Calculations on Ru<sub>3</sub>Sn<sub>2</sub>S<sub>2</sub> (ruthenium tin sulfide) [#166] with r2SCAN+SOC yield an average DOS within approximately ±0.4 eV of the Fermi level of 0.922 states/eV per atom. Calculations on a neutral Al vacancy in Ba2AlTe4 [P21/m] (28-atom cell) with r2SCAN meta-GGA (remark: doubtful) yield an average DOS within approximately ±0.4 eV of the Fermi level of 0.685 states/eV per atom.